Q: What does DFT (r2SCAN) give for Ti2Ba2O5 (space group P4/mmm)?
A: The V/N is 14.4 A^3/atom.

Q: What does hybrid DFT (HSE06) give for SnIn2Se (space group I-42d)?
A: The net spin moment is 0.00 μ_B/atom.

Task: estimate the phonons alone in r²SCAN, at 300 K result for Ba2N (dibarium nitride) (space group R-3m) (spin-orbit: if heavy).
Answer: phonon-limited electrical resistivity at 300 K (r2SCAN, including any spin-orbit correction) 65.21 μΩ-cm and electronic mean free path ℓ at T = 300 K from r²SCAN, with any spin–orbit coupling correction included 7.9 nm

Q: What does DFT (r2SCAN) give for YRhPdSb (space group P4/nmm)?
A: The rms Fermi velocity is 3.66 10⁵ m/s and the anisotropy ratio of the plasma frequency (max/min) is 1.27.

Q: What does Boltzmann equation in PET-MAD, on a structure that the potential relaxed and DFT didn't give for LaSiAsPH (space group Pca21) (temperature: 300)?
A: The mean phonon thermal conductivity κph at 300 K from the Peierls-Boltzmann equation with a learned interatomic potential is 6.72 W m⁻¹ K⁻¹, the highest principal lattice thermal conductivity at 300 K from the Peierls–Boltzmann equation with a machine-learned force field is 10.01 W m⁻¹ K⁻¹, the lowest directional lattice thermal conductivity at 300 K from the Boltzmann transport equation with a machine-learning interatomic potential is 3.04 W m⁻¹ K⁻¹, the anisotropy factor κ_lat(max)/κ_lat(min) at T = 300 K from the BTE with MLIP force constants is 3.29, the directionally averaged lattice thermal conductivity κL of the isotopically pure crystal at 300 K from the phonon BTE with an ML potential is 6.76 W m⁻¹ K⁻¹ and the average phonon linewidth-to-frequency ratio at 300 K from the Boltzmann transport equation with a machine-learned interatomic potential is 1.16 %.

Q: What does DFT (r2SCAN) give for RbCuTeS3 (space group Pbca)?
A: The ε∞ (r2SCAN) is 6.42.

Q: What does hybrid DFT (HSE06) give for XeF2 (xenon difluoride) (space group I4/mmm)?
A: The calculated smallest direct band-gap energy Eg,dir is 4.30 eV.

Task: estimate the DFT (r2SCAN) result for Sn17Ge2 (space group P1) (non-spin-polarized).
Answer: ΔEf 0.14 eV/atom

Task: estimate the DFT (r2SCAN) result for Sc4HfN5 (space group Immm).
Answer: net spin moment 0.00 μ_B/atom

Task: estimate the r²SCAN+rVV10 result for IrLi2Si3 (space group P63/mmc).
Answer: charge-current spin polarization Pj (majority spin positive) 0.00 %, rms Fermi velocity 6.17 10⁵ m/s, smallest principal plasma frequency 3.92 eV, ρ × λ 18.2 10⁻¹⁶ Ω m², best-axis ρλ product 15.9 10⁻¹⁶ Ω m² and ρ0λ along the worst transport axis 19.5 10⁻¹⁶ Ω m²

Q: What does hybrid DFT (HSE06) give for PtGeIrAsS2 (space group Pc) (carriers: electrons)?
A: The smallest vertical energy difference, up to 5 eV, between the electron band and the next band near the conduction band edge in HSE06 is 0.06 eV.

Q: What does DFT (r2SCAN) give for Be5Pt (space group F-43m)?
A: The net spin moment is 0.00 μ_B/atom.

Task: estimate the DFT (r2SCAN) result for ZnCuS2 (space group R3m).
Answer: smallest principal plasma frequency ħω_p 0.11 eV, principal plasma energy ratio ħω_p,mid/ħω_p,max 1, solar absorptance of a flat surface 75 %, luminous transmittance in daylight (10 nm film) 85 %, plasmonic quality factor −ε1/ε2 at 633 nm 0.00 and R(633 nm) 14 %

Task: estimate the DFT (r2SCAN) result for ReCs3O5 (001) (space group P212121).
Answer: VBM depth below vacuum 3.69 eV

Q: What does DFT (r2SCAN) give for MoV3N4 (space group Fmm2)?
A: The net spin moment is 0.00 μ_B/atom.

Task: estimate the r²SCAN+rVV10 result for BiSbTe (space group P3m1).
Answer: crystal density 7.62 g/cm3, decomposition energy ΔEd (compound minus competing phases) 77 meV atom⁻¹, E_coh 2.69 eV/atom and density of states at the Fermi energy 0.072 per eV per atom